Calculated properties

Compound & Symmetry & Functional & Remark & Heat of formation [eV atom⁻¹] \\
\hline
Cr$_{2}$CoB$_{2}$ & Immm & r2SCAN-L & doubtful: it includes the strain energy of another functional's geometry & -0.31 \\